Calculated properties

r2SCAN run on tetragonal Nb4N3 [I4/mmm, tetragonal], vacancy-mediated sodium diffusion, on Nb's site, paired with a vacancy of Nb (remark: not checked against measurements) finished: impurity–vacancy binding energy (positive if attractive) = 0.03 eV
RPBE on r2SCAN geometries run on cubic ruthenium monosilicide (RuSi) [Pm-3m, cubic], vacancy-mediated copper diffusion, on Si's site, paired with a vacancy of Si (remark: not checked against measurements; may not be converged with the cell's size) finished: impurity–vacancy binding energy (positive if attractive) = -0.22 eV
PBEsol on r2SCAN geometries run on cubic hafnium monocarbide (HfC) [Fm-3m, cubic], vacancy-mediated rhodium diffusion, on C's site, paired with a vacancy of C (remark: not checked against measurements) finished: impurity–vacancy binding energy (positive if attractive) = 0.33 eV
optB86b-vdW on r2SCAN geometries run on hexagonal titanium silicocarbide (Ti3SiC2) [P6_3/mmc, hexagonal], vacancy-mediated gallium diffusion, on Si's site, paired with a vacancy of Si (remark: not checked against measurements) finished: impurity–vacancy binding energy (positive if attractive) = -0.02 eV
RPBE on r2SCAN geometries run on tetragonal TiAlN2 [I4_1/amd, tetragonal], diffusion of the Fe_N-V_N complex, an ordered alloy (remark: not checked against measurements) finished: impurity–vacancy binding energy (positive if attractive) = 0.98 eV
RPBE on r2SCAN geometries run on tetragonal iridium dioxide (IrO2) [P4_2/mnm, tetragonal], vacancy-mediated cobalt diffusion, on Ir's site, paired with a vacancy of Ir (remark: not checked against measurements) finished: impurity–vacancy binding energy (positive if attractive) = 0.01 eV
optB86b-vdW on r2SCAN geometries run on orthorhombic rhodium silicide (RhSi) [Pnma, orthorhombic], vacancy-mediated lithium diffusion, on Si's site, paired with a vacancy of Si, axes b < a < c (remark: not checked against measurements) finished: impurity–vacancy binding energy (positive if attractive) = 0.16 eV
RPBE on r2SCAN geometries run on NiSi2 [Fm-3m], Fe migration by the vacancy mechanism, on Ni's site, paired with a vacancy of Ni (remark: not checked against measurements) finished: impurity–vacancy binding energy (positive if attractive) = -0.02 eV
r2SCAN run on OsAl [Pm-3m], La migration by the vacancy mechanism, starting from La on Os's site and a vacancy of Os, whose lowest pair has La moved to Al's site (remark: not checked against measurements; the host rearranges differently round the pair and the lone vacancy) finished: impurity–vacancy binding energy (positive if attractive) = 0.57 eV
RPBE on r2SCAN geometries run on cubic RuTi [Pm-3m, cubic], vacancy-mediated silicon diffusion, on Ti's site, paired with a vacancy of Ti (remark: not checked against measurements) finished: impurity–vacancy binding energy (positive if attractive) = -0.02 eV
RPBE on r2SCAN geometries run on IrAl [Pm-3m], Mo migration by the vacancy mechanism, on Al's site, paired with a vacancy of Al (remark: not checked against measurements) finished: impurity–vacancy binding energy (positive if attractive) = 0.07 eV
RPBE on r2SCAN geometries run on cubic titanium mononitride (TiN) [Fm-3m, cubic], vacancy-mediated beryllium diffusion, on Ti's site, paired with a vacancy of Ti (remark: not checked against measurements) finished: impurity–vacancy binding energy (positive if attractive) = 0.10 eV
RPBE on r2SCAN geometries run on TiSi [Pnma], V migration by the vacancy mechanism, on Ti's site, paired with a vacancy of Ti, axes b < c < a (remark: not checked against measurements) finished: impurity–vacancy binding energy (positive if attractive) = 0.15 eV
r2SCAN run on hexagonal pentatitanium trisilicide (Ti5Si3) [P6_3/mcm, hexagonal], vacancy-mediated rhodium diffusion, on Ti's site, paired with a vacancy of Ti (remark: not checked against measurements) finished: impurity–vacancy binding energy (positive if attractive) = 0.24 eV
optB86b-vdW on r2SCAN geometries run on tetragonal dititanium nitride (Ti2N) [P4_2/mnm, tetragonal], vacancy-mediated indium diffusion, on Ti's site, paired with a vacancy of Ti (remark: not checked against measurements; the host rearranges differently round the pair and the lone vacancy) finished: impurity–vacancy binding energy (positive if attractive) = 1.17 eV
PBEsol on r2SCAN geometries run on NbAl3 [I4/mmm], Ru migration by the vacancy mechanism, starting from Ru on Al's site and a vacancy of Al, whose lowest pair has Ru moved to Nb's site (remark: not checked against measurements; the host rearranges differently round the pair and the lone vacancy) finished: impurity–vacancy binding energy (positive if attractive) = -0.10 eV